r2SCAN run on orthorhombic TlSH (Cmcm, no. 63) finished: mean Tl Bader volume = 31.2 Å3, mean H Bader volume = 6.6 Å3, mean S Bader volume = 29.1 Å3
r2SCAN+rVV10 run on Cs3SrSn2Br9 (P-3m1) finished: cell volume per atom = 39.8 Å3/atom
r2SCAN shifted to the HSE06 gap run on AgGa(SeO3)2 (Pnma) finished: direct absorption onset at α = 1 μm⁻¹ = 5.18 eV, calculated excess of the optical onset over the energy gap = 0.31 eV, direct absorption onset at α = 10 μm⁻¹ = 5.49 eV, α_direct at λ = 589 nm = 0.00 per μm, maximum theoretical PV efficiency for a 0.5-micrometer-thick absorber (direct absorption only) = 0.0 %
r2SCAN+U run on Li6NiFe(CO3)2(PO4)2 (Pm) finished: formation enthalpy = -2.19 eV per atom
r2SCAN shifted to the HSE06 gap run on trigonal AuCa6N3Br2 (P-3m1, no. 164) finished: calculated excess of the optical onset over the energy gap = 0.14 eV, direct absorption onset at α = 10 μm⁻¹ = 2.25 eV, α_direct at λ = 589 nm = 2.6 per μm, maximum theoretical PV efficiency for a 0.5-micrometer-thick absorber (direct absorption only) = 25.1 %
r2SCAN run on hexagonal InMgLa (P-62m, no. 189) finished: La 5d partial density of states at the Fermi level per eV per La atom = 0.23, La 4f partial density of states at the Fermi level per eV per La atom = 0.023, In 5s partial density of states at the Fermi level per eV per In atom = 0.001, In 5p partial density of states at the Fermi level per eV per In atom = 0.11
HSE06 run on tetragonal NbTbBa2O6 (I4/m, no. 87) (remark: 4f levels left out) finished: calculated band gap E_g = 4.60 eV
r2SCAN run on orthorhombic ordered Hf0.5Zr1.5Co (Fmm2, no. 42) finished: distance between the nearest hafnium and cobalt atoms = 2.70 Å, distance between the nearest zirconium and cobalt atoms = 2.70 Å
r2SCAN+rVV10 run on orthorhombic In3Se (Imma, no. 74) finished: n(In 5s) per atom summed over filled states = 1.3, In 5s-band center vs. E_F (occupied states) = -5.00 eV, n(In 5p) per atom summed over filled states = 1.7, n(Se 4p) per atom summed over filled states = 4.4, Se 4p-band center vs. E_F (occupied states) = -3.55 eV
r2SCAN run on trigonal Rh3Mg2Sc (P-3m1, no. 164) finished: ρλ figure of merit along the worst transport axis = 10.7 ×10⁻¹⁶ Ω m²
r2SCAN run on monoclinic Sn7Al2Sr5 (C2/m, no. 12) finished: Sr 4d partial density of states at the Fermi level per eV per Sr atom = 0.34, Al 3p partial density of states at the Fermi level per eV per Al atom = 0.23, Sn 5s partial density of states at the Fermi level per eV per Sn atom = 0.034, Sn 5p partial density of states at the Fermi level per eV per Sn atom = 0.24
r2SCAN run on tetragonal Pd7AsP2 (I4/mmm, no. 139) finished: cell volume per atom = 15.2 Å3/atom
r2SCAN run on cubic Al4ZrCa (F-43m, no. 216) finished: reflection dip wavelength λ_dip = 410 nm, R at the reflectance dip = 53 %
r2SCAN run on cubic Ga8Cu3Mo2 (I-43d, no. 220) finished: stiffness matrix element C11 = 168 GPa, stiffness matrix element C12 = 91.0 GPa, stiffness matrix element C44 = 82.1 GPa
r2SCAN+rVV10 run on monoclinic tantalum pentafluoride (C2/c, no. 15) finished: ΔE(VB1–VB2) = 0.00 eV
r2SCAN run on trigonal Sn7Pd12Ba2 (P-3, no. 147) finished: Ba 5d partial density of states at the Fermi level per eV per Ba atom = 0.59, Pd 4d partial density of states at the Fermi level per eV per Pd atom = 0.28, Sn 5s partial density of states at the Fermi level per eV per Sn atom = 0.081, Sn 5p partial density of states at the Fermi level per eV per Sn atom = 0.62
r2SCAN run on orthorhombic Zn6Mg5 (Cmmm, no. 65) finished: cell volume per atom = 17.4 Å3/atom
r2SCAN+rVV10 run on AgInTe2 (Pna21) finished: stiffness matrix element C11 = 61.9 GPa, stiffness matrix element C12 = 37.5 GPa, stiffness matrix element C13 = 30.4 GPa, stiffness matrix element C22 = 61.1 GPa, stiffness matrix element C23 = 30.9 GPa, stiffness matrix element C33 = 75.6 GPa
r2SCAN+rVV10 shifted to the HSE06 gap run on monoclinic PaAc2Rb2S6 (C2/m, no. 12) finished: calculated excess of the optical onset over the energy gap = 0.01 eV, direct absorption onset at α = 10 μm⁻¹ = 4.79 eV, α_direct at λ = 589 nm = 0.00 per μm, maximum theoretical PV efficiency for a 0.5-micrometer-thick absorber (direct absorption only) = 13.0 %
r2SCAN run on orthorhombic AlTb2 (Pnma, no. 62) finished: ω_p = 2.36 eV, root-mean-square Fermi velocity = 2.74 ×10⁵ m/s, ρ·λ = 25.1 ×10⁻¹⁶ Ω m², ħω_p,min = 2.05 eV, ω_p,max = 2.73 eV, resistivity × MFP along the best axis = 20.0 ×10⁻¹⁶ Ω m²
r2SCAN run on monoclinic BiYO2Se (P21/m, no. 11) finished: stiffness matrix element C44 = 52.8 GPa, stiffness matrix element C55 = 42.5 GPa, stiffness matrix element C66 = 15.1 GPa, stiffness matrix element C15 = -7.5 GPa, stiffness matrix element C25 = -8.6 GPa, stiffness matrix element C35 = -10.4 GPa
r2SCAN+rVV10 run on triclinic C15H10N2O (P-1, no. 2) finished: electron effective mass = 10.00 m₀
r2SCAN run on orthorhombic GaLaBaO4 (P212121, no. 19) finished: mean Ba Bader volume = 23.3 Å3, mean La Bader volume = 17.9 Å3, mean Ga Bader volume = 8.5 Å3, mean O Bader volume = 14.4 Å3
r2SCAN+U+rVV10 run on NiTeO4 (P2/m) finished: formation enthalpy = -1.06 eV per atom